Simulation summary

## monoclinic Cs2Ga2As2O in C2/m, [100]–[010] shear strain: +6.75%
DFT (PBEsol) results
energy relative to the unstrained cell: 8.631 meV/atom
shear stress: 1.575 GPa

## orthorhombic ordered ZnSe0.75Te0.25 in Pmm2
DFT-LDA results
calculated band gap: 1.03 eV

## CsC2O2 in C2/m, -1.2% uniaxial strain along [010]
MACE-MPA-0 (machine-learned potential) results
remark: doubtful: it relaxed to a cell whose proportions differ from the given one's by over 8%
energy relative to the unstrained cell: 0.251 meV/atom
uniaxial stress, positive in tension: -0.336 GPa

## CaAgRhH6 in F-43m
r2SCAN meta-GGA results
lowest optical phonon at the zone centre (negative if imaginary): 63.74 cm⁻¹
mean electronic relative permittivity: 5.090
long-wavelength refractive index (mean over directions): 2.256
birefringence (extraordinary less ordinary index): 0.000